Within r²SCAN+rVV10, LiNaAg₂I₄ (No. 121) is found to have a hole mass (harmonic mean over directions) of 0.725 m_e and an energy of mixing from LiAg3I4 and LiNa3I4 in the I-42m structure of 5.237 meV/atom.
Within DFT-PBEsol, CsLiH₄N₂ (No. 6) is found to have a hole mass (harmonic mean over directions) of 1.198 m_e.
Within DFT-PBEsol, CaCd₂ZnS₄ (No. 160) is found to have a hole mass (harmonic mean over directions) of 0.594 m_e.
Within TASK, Y2ScInN4 (Cmmm) is found to have a hole mass (harmonic mean over directions) of 0.451 m_e.